Calculated properties

Compound; Case; Theory; Remark; Result
elementary step *PH → *H + *P on Rh(100); -; optB88-vdW//rev-vdW-DF2; not checked against measurements; reaction energy (each species adsorbed separately) -0.39 eV
reaction TaH3(NH3)Cp2* → TaH3Cp2* + NH3* on N-terminated ε-TaN(10-11); -; rev-vdW-DF2; "this method puts whole depositions too far uphill; an adsorbate's ring lies on the surface, and has nearly left its metal"; reaction energy (each species adsorbed separately) -1.56 eV
the reaction Ru(C2H5)Cp(CO)2* + O* → Ru(C2H4)Cp(CO)2* + OH* on Ru(10-11); -; RPBE//rev-vdW-DF2; "this method puts whole depositions too far uphill; a ligand is bound by another atom than usual; an adsorbate's ring lies on the surface, and has nearly left its metal"; reaction energy (each species adsorbed separately) -0.99 eV
surface step CHCN* → CH* + CN* on aluminum/copper-terminated η2-CuAl(001), cell axes b < c < a; -; RPBE//rev-vdW-DF2; not checked against measurements; reaction energy (each species adsorbed separately) 0.65 eV
elementary step SiH3N(CH3)2* → SiH2N(CH3)2* + H* on the Si termination of C54-TiSi2(111) at 8.8 nm⁻² Si precoverage; 1.36 nm² cell; RPBE//rev-vdW-DF2; not checked against measurements; reaction energy (each species adsorbed separately) -0.63 eV
PH* dissociation to H* and P* on the Al-terminated Ni2Al3(10-11) surface; -; r2SCAN+rVV10//rev-vdW-DF2; not checked against measurements; reaction energy (each species adsorbed separately) -1.18 eV
Si2H6* → 2 SiH3* on Si-terminated Mo3Si(110) with 8.9 nm⁻² of preadsorbed Cl; 1.35 nm² cell; r2SCAN+rVV10//rev-vdW-DF2; "not checked against measurements; an adsorbed state may be short-lived; the layer rearranges into a higher form than its reference, and a lower one may exist"; reaction energy (each species adsorbed separately) 1.43 eV
(101) surface of α-cristobalite SiO2 with 4.9 Q³ silanols per nm²; "reaction O-Si(SiCl3)Cl2* + H2O → O-SiCl2(OH)* + SiHCl3 (co-reactant's ligand exchange; following O-H* + Si2Cl6 → O-Si(SiCl3)Cl2* + HCl; the grafted Si is bonded to one O of the surface; SiCl3 = trichlorosilyl), 1.63 nm² cell"; HSE06-D3(BJ)//r2SCAN+rVV10 with a CCSD(T) cluster correction; "not checked against measurements; other bonds change too"; "reaction energy (from the separated reactants to the separated products) -0.90 eV; reaction energy (from the separated reactants to the adsorbed products, before desorption) -1.47 eV; desorption energy of the gaseous product 0.57 eV"
the reaction H2* + Cl* → HCl* + H* on Al/Ir-terminated IrAl(110) precovered with 7.8 Cl per nm²; 1.02 nm² cell; optB88-vdW//rev-vdW-DF2; "not checked against measurements; the layer rearranges into a higher form than its reference, and a lower one may exist"; reaction energy (each species adsorbed separately) -0.42 eV
surface step CpIr(cod)* → CpIr(cyclo[CH2CH2CHCHCH2CHCHCH])* + H* on the Ir(100) surface; cod: 1,5-cyclooctadiene; r2SCAN+rVV10//rev-vdW-DF2; "this method puts whole depositions too far uphill; an adsorbate's ring lies on the surface, and has nearly left its metal"; reaction energy (each species adsorbed separately) -3.82 eV
La2O3 (amorphous); reaction La-O + CH3OH → La-OCH3 + H-O of one molecule with one La-O bond, at one 2.41 Å bond picked as typical, with the attacked La bonded to 6 O, and the leaving O to 4 La at angles of 95°, 98° and 110° to the bond; r2SCAN+rVV10; "this method missed its lab check on reaction energies; a learned potential made the glass; other bonds change too; the search is unsure in glasses with a metal; the molecule falls apart with no barrier; the attacked bond doesn't fully break; the search may have missed a lower form"; reaction energy (from the free gas and the empty glass, negative if favourable) 0.55 eV
reaction Al(CH3CH(CH2)CH3)* → Al* + CH3CH(CH2)CH3* on Al/Cu-terminated θ-CuAl2(101); -; optB88-vdW//rev-vdW-DF2; this method puts whole depositions too far uphill; reaction energy (each species adsorbed separately) 0.06 eV
F-covered GaN(0001) having three F atoms for each four uppermost Ga; ligand transfer F* + SiCl2(CH3)2 → Cl* + SiFCl(CH3)2, which hands Cl to a top Ga atom (originally bonded to 3 N and 3 F), 1.40 nm² cell; r2SCAN+rVV10; "not checked against measurements; the polar slab has an unscreened field"; reaction energy (from the separated reactants to the separated products, in the surface's lowest form found) -0.92 eV
amorphous Hf2Si2O5N2; reaction Hf-O + NH3 → Hf-NH2 + H-O of one molecule with one Hf-O bond, at one 2.03 Å bond picked as typical, with the attacked Hf bonded to 5 O and 1 N, and the leaving O to 1 Si and 2 Hf at angles of 84° and 131° to the bond; PBE0-D3(BJ) on r2SCAN+rVV10 geometries; "the same calculation in r2SCAN+rVV10 missed its lab check on reaction energies; a learned potential made the glass; other bonds change too; the search is unsure in glasses with a metal; the attacked bond doesn't fully break"; reaction energy (from the free gas and the empty glass, negative if favourable) 1.31 eV
SiH3Cl* → SiH3* + Cl* over Si-terminated CoSi2(111) in the presence of 1.3 iPr-amd per nm²; 1.49 nm² cell, iPr-amd: N,N'-diisopropylacetamidinate; RPBE//rev-vdW-DF2; not checked against measurements; reaction energy (each species adsorbed separately) -0.45 eV
the reaction Al(CH3)Cl2* → Al(CH3)Cl* + Cl* on Al/Ru-terminated RuAl(110); -; optB88-vdW//rev-vdW-DF2; this method puts whole depositions too far uphill; reaction energy (each species adsorbed separately) 0.05 eV